DFT results

With PBEsol, we obtain for Li2In3Ge3 (space group P63cm) a theoretical VBM–CBM gap of 0.00 eV.